DFT results

orthorhombic RbKMn$_2$Cl$_6$ (Cmmm, No. 65); r2SCAN+rVV10 (remark: doubtful: it includes the strain energy of another functional's geometry); excess enthalpy over a mechanical mixture of P4/mbm KMnCl$_3$ and P4/mbm RbMnCl$_3$ 3.097 meV/atom